With N12, we obtain for Ga2NAs in P3m1 (+1.5% biaxial strain in the (11-20) plane) (remark: without LO-TO splitting) an ω_max(Γ) of 601 cm⁻¹.